Calculated properties

formula; symmetry; system; method; remark; result
AlN; -; C in an interstitial position, charge +3, spin 1/2, about C3v symmetry, nucleus: N with 4 Al at 1.83 to 1.91 Å, 3.41 Å from the atom with the most spin, mean of 3 alike; HSE; "this charge is never the stable one; a lower, rearranged state exists"; "isotropic ¹⁴N hyperfine coupling a 2.02 MHz; axial ¹⁴N hyperfine coupling b (A∥ = a + 2b) 0.40 MHz; quadrupole coupling eQVzz/h of ¹⁴N 0.15 MHz; field-gradient asymmetry η 0.67; net spin on the atom (in its Voronoi cell) 0.006 electrons; net s spin on the atom (in its PAW sphere) 0.001 electrons"
formation of [Sb(HPO4)(OH)2(H2O)]⁻ and H2O from [Sb(OH)4]⁻ and H3PO4 in aqueous media; -; ligand, in any protonation state: phosphate; LC-ωPBE-D3(BJ)/SMD//B3LYP-D4 with no outer waters; not checked against measurements, and ωB97M-V/SMD's mean absolute error on binding constants is 8.1 log units; log10 of the equilibrium constant at 25 °C 15.4
bcc molybdenum with its (211) face coated by a thin layer of melt-quenched SiC; -; layer of 44 atoms per nm², mean of 2 samples, 146 Å² surface cell; PBEsol + Boltzmann transport; "the same calculation in r2SCAN missed its lab check; a learned potential made the layer"; "diffuseness 1 - p of electron scattering (share of drift momentum lost, 0 if specular) 0.749; added resistivity times thickness per surface of a thick film (averaged over current directions) 8.34 μΩ cm nm; added resistivity times thickness per surface of a thick film (current along [1-1-1]) 7.25 μΩ cm nm; added resistivity times thickness per surface of a thick film (current along [01-1]) 9.43 μΩ cm nm"
protolysis reaction NbCl5(g) + CH3CH(CH3)OH(g) → Nb(CH3CH(CH3)O)Cl4(g) + HCl(g); -; -; PW6B95-D3(BJ)//ωB97X-D3(BJ); the same calculation in ωB97M-V missed its lab check on transition metals' reaction enthalpies; reaction enthalpy at 298 K -39.6 kJ/mol
SiClI2 bound to the Si-terminated (210) face of TiSi (unit cell with b < c < a); -; -; optB88-vdW//rev-vdW-DF2; "the same calculation in rev-vdW-DF2 missed its lab check; some starts fell apart, so it may be short-lived"; formation energy (against HCl(g), SiH4(g), HI(g) and H2(g)) -4.39 eV
C2H6O2 in aqueous solution; -; "singlet, protonated at alcohol O ×2; ligand, in any protonation state: ethylene glycol"; B3LYP-D4/C-PCM with 12 explicit outer waters; -; "mean number of hydrogen bonds donated to the outer waters 2; mean number of hydrogen bonds accepted from the outer waters 3"
asymmetric 26.5° grain boundary (7 -12 4)/(-13 -6 2) (Σ19) in fcc Ir; -; -; PBEsol + Landauer transport; the same calculation in r2SCAN missed its lab check; "specific resistance 0.596 fΩ m²; mean electron reflection probability (incident from the (7 -12 4) grain) 54.6 %; mean electron reflection probability (incident from the (-13 -6 2) grain) 55.2 %; Landauer conductance per area 0.9207 ×10¹⁵ S/m²"
cubic In2O3; -; F-on-O substitution, charge +1; r²SCAN; -; Bader charge of O (mean over 2 atoms 3.6 Å from the defect's centre) -1.28 e
hydroxylated low-cristobalite SiO2(101) with 4.9 non-geminal silanols per nm²; -; etch step (*O)3Si(OH) + H2O(g) + H2O(g) → (*O)2Si(OH)2 + *OH + H2O(g) (H2O breaking the Si-O back bond, with a second H2O as the proton's relay), 1.63 nm² cell; r²SCAN+rVV10; -; "Si-O distance at the transition state (a bond that the reaction forms) 1.74 Å; O-H distance at the transition state (a bond that the reaction forms, shorter of two) 1.02 Å; O-H distance at the transition state (a bond that the reaction forms, longer of two) 1.28 Å; O-H distance at the transition state (a bond that the reaction breaks, shorter of two) 1.16 Å; O-H distance at the transition state (a bond that the reaction breaks, longer of two) 1.57 Å; Si-O distance at the transition state (a bond that the reaction breaks) 1.83 Å"
wurtzite AlN co-doped with Mg (25% of cation sites) and Ta (12.5% of cation sites); -; (0001) film at +1% biaxial strain, one quasi-random Al30Mg12Ta6N48 cell, uniform polarization reversal through the layered hexagonal structure; LDA; not checked against measurements; "switching barrier 125.8 meV per formula unit; energy of the reversed state relative to the start, with the dopants left in place -0.7 meV per formula unit; spontaneous polarization (half the charge switched along c) 115.5 μC/cm²"
reaction Rh(EtCp)(CO)2(g) → Rh(s) + 23/4 C(s) + CO2(g) + 9/4 CH4(g); -; -; optB88-vdW//rev-vdW-DF2; this method missed its lab check, putting depositions too far uphill; "electronic reaction energy -3.64 eV; reaction free energy with each gas at 1 bar (200 °C) -4.80 eV; reaction free energy with each gas at 1 bar (300 °C) -5.02 eV; reaction free energy with each gas at 1 bar (400 °C) -5.23 eV"
H interstitial defect in amorphous InGaZnO4; -; charge +1, as a hydroxyl whose O is bonded to Ga at 1.91 Å, In at 2.27 Å, In at 2.57 Å, with the next O 1.81 Å from H; r²SCAN; "a learned potential made the glass; this method's wavenumbers just missed their lab check"; "harmonic O-H stretch wavenumber 3400 cm-1; O-H bond length 0.982 Å; Bader charge of H 0.60 e"
cyclo[CCHCHCHCHCH]* -> cyclo[CCCHCHCHCH]* + H* on Al-terminated RuAl(100); -; -; harmonic transition-state theory on rev-vdW-DF2; this method missed its lab check on barriers; "log10 of the forward rate constant in s⁻¹ (200 °C) 0.8; log10 of the forward rate constant in s⁻¹ (300 °C) 2.8; log10 of the forward rate constant in s⁻¹ (400 °C) 4.3; log10 of the backward rate constant in s⁻¹ (300 °C, per site at unit coverages) 4.9"
amorphous In-Ga-Zn oxide (In:Ga:Zn = 10:1:1); -; "O atom (bonded to 4 In; 3.41 Å from the defect) at interstitial H (charge -1; as a hydroxyl; nearest metals Zn at 2.5 Å, In at 2.6 Å, In at 2.6 Å, In at 3.0 Å and In at 3.3 Å)"; r²SCAN; "not checked against measurements; a learned potential made the glass; it may ionize in a larger cell; metals trap two of the electrons, and in HSE06 such forms are almost never as stable as charge +1; without the cell's charged background, about 0.2 eV higher per unit of positive charge; with the core hole its sign may differ"; "initial-state O 1s binding-energy shift (relative to its element's mean in the defect-free film) 0.43 eV; initial-state O 1s binding-energy shift (relative to the same atom without the defect) 0.18 eV"
adsorbate-free Ta(110) surface; -; ordered monolayer of the carboxylic acid C19H38O2 (R-COOH → RCOO* + ½ H2, R = octadecyl), 4.35 molecules per nm², 1 per cell; rev-vdW-DF2; "this kind of calculation missed its lab check; a carboxylate has bent over, and binds through its carbon too"; monolayer thickness (from the uncoated surface's top atom to the molecules', not counting H) 20.3 Å
(100)-oriented MgO with a clean surface; -; top Mg atom (originally bonded to 5 O) carrying 2 hfac (the surface has 2 H on its O atoms), 1.41 nm² cell; r²SCAN+rVV10; "a state may be metastable; crowded by its periodic images"; "Bader charge of the Mg atom 1.77 e; total Bader charge of the ligands -1.91 e; outward displacement of the Mg atom 1.04 Å; length of the Mg atom's shortest bond to the surface 1.99 Å; number of the Mg atom's remaining bonds to the surface 2"
SiMe2Cl2 adsorbed on Si(100)-(2×1), with one Cl on each dimer atom; -; coverage 0.85 per nm², intact; ωB97M-V//r²SCAN+rVV10; not checked against measurements; adsorption energy (negative if bound) -0.34 eV
gas-phase EI fragmentation pathway WF(OH) + e⁻ → W(OH) + F⁺ + 2e⁻; -; -; CCSD(T)//ωB97X-D3(BJ); "not checked against measurements; a ground state's spin is unsure"; thermochemical threshold energy at 0 K 23.61 eV
the gas-phase reaction AlCl3(thf) → AlCl3 + THF; -; thf: tetrahydrofuran; PBE0-D3(BJ); -; "Al-O distance to the leaving ligand in the reactant 1.886 Å; total Wiberg-Mayer bond order to the leaving ligand 0.38; relaxed force constant of the bond that breaks 159 N/m; Bader charge on the leaving ligand in the reactant 0.01 e; electronic dissociation energy to unrelaxed fragments 198 kJ/mol"
the reaction AlBrCl* → AlBr* + Cl* on Al-terminated Al3Ta(110); -; -; rev-vdW-DF2; "this method puts whole depositions too far uphill; the surface itself rearranges"; reaction energy (each species adsorbed separately) 0.49 eV
isolated slab with 5 metal-atom layers built from bulk ferroelectric Pca21 ZrO2 in the (111) orientation; -; polar axis c, at +1.5% biaxial strain, bare; r²SCAN on r²SCAN+rVV10 geometries; not checked against measurements; "energy of the equally strained crystal that it was cut from relative to the bulk monoclinic (P21/c) phase without strain 60.7 meV per cation; vacuum level at the polarization's positive face minus that at its negative face -1.19 eV"
gaseous Ru(C2H4)(CO); -; name: carbonyl(ethylene)ruthenium; ωB97M-V//ωB97X-D3(BJ); "not checked against measurements; a ground state's spin is unsure"; "vertical ionization energy 6.98 eV; adiabatic ionization energy 6.80 eV; vertical electron affinity 0.55 eV; adiabatic electron affinity 1.10 eV"
β-Ga2O3; -; pair made of a missing Ga atom and a Mg-on-Ga substitution, in the lowest form on its migration path; r²SCAN; "the pair may not be bound; a rival form or path lies close; an unsure charge correction; not checked against measurements"; "relaxation volume (charge -4, Fermi level at the valence band top) 7.9 Å³; relaxation volume (charge -4, Fermi level at the conduction band bottom) -20.9 Å³"
Ru(0001) with 4.0 F per nm² on its terrace; -; etch step *RuF3 + *F → RuF4(g) (the Ru is an adatom, and takes F from the terrace), 1.01 nm² cell; r²SCAN+rVV10; the open-shell product is less sure; zero-point correction to the reaction energy (to the separated products) -0.02 eV
a free-standing (010) film of 8 cation layers cut from polar orthorhombic (Pca21) HfO2; -; polar axis c, with 2 × (O replaced by 2 F) on each face per 26 Å² cell; r²SCAN+rVV10; not checked against measurements; "surface energy (mean of both faces, relative to the crystal and free HF and H2O at 0 K) -1.0 J/m²; energy relative to the bulk monoclinic (P21/c) phase and free HF and H2O at 0 K -166.8 meV per cation; energy of the crystal that it was cut from relative to the bulk monoclinic (P21/c) phase 44.8 meV per cation; energy change from the bare film (per O replaced by 2 F, taking up HF and giving off H2O, negative if favorable) -2.760 eV; magnitude of the difference between its faces' vacuum levels 0.00 eV; change in ionisation energy from the bare film (from the bulk band edge, mean of both faces) -0.08 eV"
reaction Ru(chd)(CO)* → Ru(CO)* + chd* on Ru/Si-terminated CsCl-type RuSi(110); -; chd: 1,3-cyclohexadiene; harmonic transition-state theory on r²SCAN+rVV10//rev-vdW-DF2; "the same calculation in rev-vdW-DF2 missed its lab check on barriers; the path may rise further; only an estimate, as no saddle converged"; "log10 of the forward rate constant in s⁻¹ (200 °C) -5.4; log10 of the forward rate constant in s⁻¹ (300 °C) -2.2; log10 of the forward rate constant in s⁻¹ (400 °C) 0.0; log10 of the backward rate constant in s⁻¹ (300 °C, per site at unit coverages) 6.3"
adsorbate-free W(100); -; one impact of a neutral 25 eV He atom, incident along the normal, on a line that passes 0.19 Å from W 1.5 Å below the top and 0.21 Å from W 4.7 Å below the top, slab at 0 K, depths below the host's highest atom, negative above it; r²SCAN molecular dynamics; one trajectory, not a mean; "gain in potential energy (at 0.4 fs) 0.11 eV; gain in potential energy (at 2.3 fs) 0.36 eV; gain in potential energy (at 4.1 fs) 0.98 eV; gain in potential energy (at 6.1 fs) 2.24 eV; gain in potential energy (at 8.1 fs) 4.10 eV; gain in potential energy (at 10.3 fs) 15.23 eV"
wurtzite Al0.67Sc0.33N containing 8.33 at.% boron relative to total cations; -; (0001) film at +2% biaxial strain, one quasi-random Al28Sc16B4N48 cell; r²SCAN+rVV10; not checked against measurements; "static permittivity perpendicular to c (at fixed strain) 10.39; static permittivity along c (at fixed strain) 17.77"
elementary step MoOCl4* → MoCl4* + O* on Cl-covered Mo(110) with 8.0 preadsorbed Cl atoms per nm²; -; 1.12 nm² cell; harmonic transition-state theory on rev-vdW-DF2; "this method missed its lab check on clean surfaces' barriers; the layer rearranges into a higher form than its reference, and a lower one may exist; an adsorbed state may be short-lived; may be too fast, as any rise to the separated fragments isn't counted"; "log10 of the forward rate constant in s⁻¹ (200 °C) 8.4; log10 of the forward rate constant in s⁻¹ (300 °C) 9.3; log10 of the forward rate constant in s⁻¹ (400 °C) 9.9"
attack of aqueous OH⁻ that breaks the Si–Si bond of the Si cluster model SiH3-SiH3; -; 3 further explicit waters, etchant at 1 mol/L, associative path; PBE0-D3(BJ)/SMD//B3LYP-D4; "this method missed its lab check; the change with temperature is unreliable"; log10 of the Eyring rate per bond in s⁻¹ (80 °C, 1 mol/L of etchant) 3.5
gas-phase reaction NiCp(allyl) → NiCp + allyl; -; -; ωB97M(2)//PBE0-D3(BJ); "not checked against measurements; far from the other functionals"; bond dissociation enthalpy at 298 K 412.5 kJ/mol
HfZrO4; Pc; Ga-on-Hf substitution, polar orthorhombic phase, Hf and Zr in alternate (001) planes, charge 0, spin 1/2, about C1 symmetry, nucleus: O with 2 Hf at 2.02 to 2.23 Å and 1 Zr at 2.17 Å, 2.61 Å from the atom with the most spin; r²SCAN on HSE06 geometries; a lower, rearranged state exists; "quadrupole coupling eQVzz/h of ¹⁷O 1.78 MHz; net spin on the atom (in its Voronoi cell) 0.098 electrons"